Computed values

## Ga4P3Sb (I-42m)
HSE06 results
remark: doubtful: it includes the strain energy of another functional's geometry
energy of formation: -0.4 eV per atom

## ordered CdGeP0.5As0.5Bi (C2)
r²SCAN results
remark: doubtful: it includes the strain energy of another functional's geometry
energy of formation: 0.0 eV per atom

## AuCrTe2 (R-3m)
PET-OMat-S (machine-learned potential) results
energy of formation: -0.1 eV per atom

## Sr2CaAsPO8 (R3m)
LDA results
remark: doubtful: it includes the strain energy of another functional's geometry
energy of formation: -2.9 eV per atom

## Tl2ReCl2Br4 (C2/m)
SevenNet-0 (machine-learned potential) results
remark: not the ground state; doubtful: it relaxed to a cell whose proportions differ from the given one's by over 8%
energy of formation: -0.8 eV per atom

## Y5PdAl4 (P4/mmm)
HSE06 results
remark: doubtful: it includes the strain energy of another functional's geometry
energy of formation: -0.6 eV per atom

## NbVMo2 (Fm-3m)
PET-MAD-S 1.6 (machine-learned potential) results
energy of formation: -0.1 eV per atom

## platinum ditelluride (P6_3mc), 2D form, 1L
PET-OMAD-S (machine-learned potential) results
remark: doubtful: it includes the strain energy of another functional's geometry
energy of formation: -0.3 eV per atom

## Cs2RbKCd4Sb2As2 (P1)
HSE06 results
energy of formation: -0.5 eV per atom

## MoVS4 (C2/m)
PET-MAD-S 1.6 (machine-learned potential) results
remark: doubtful: it includes the strain energy of another functional's geometry
energy of formation: -1.0 eV per atom

## Zr4CN3 (P-3m1)
r²SCAN+D3(BJ)-ATM results
energy of formation: -1.7 eV per atom

## sodium tetrathioarsenate (Pmn2_1)
PBEsol results
energy of formation: -0.7 eV per atom

## Zr2Co2Sn (P4/mbm)
LDA results
remark: doubtful: it includes the strain energy of another functional's geometry
energy of formation: -0.4 eV per atom

## ScCo4Sb2 (P4_2/mnm)
LDA results
remark: doubtful: it includes the strain energy of another functional's geometry
energy of formation: -0.2 eV per atom

## CdAl4As2P2S (Pm)
PBEsol+D3(BJ) results
remark: doubtful: it includes the strain energy of another functional's geometry
energy of formation: -0.5 eV per atom

## HfRhCoGa (F-43m)
PBEsol results
energy of formation: -0.7 eV per atom

## HfSn2PtSe8 (Cm), 2D form, 1L
rVV10 results
energy of formation: -0.4 eV per atom

## Ba6Se4S (C2/m)
SOGGA11 results
energy of formation: -1.8 eV per atom

## NaGaSi (P63/mmc)
r²SCAN results
energy of formation: -0.1 eV per atom

## La4AgZn2Al (R-3m)
r²SCAN results
energy of formation: -0.3 eV per atom

## Rh4InSn6 (I-42m)
WC results
remark: doubtful: it includes the strain energy of another functional's geometry
energy of formation: -0.4 eV per atom

## ordered AlAs0.4P0.4Sb0.2 (Imm2)
MACE-MPA-0 (machine-learned potential) results
energy of formation: -0.5 eV per atom

## ordered SnSe0.25S0.75 (P1)
r²SCAN+rVV10 results
energy of formation: -0.5 eV per atom

## BeZn4Se3Te2 (Imm2)
PBEsol results
energy of formation: -0.5 eV per atom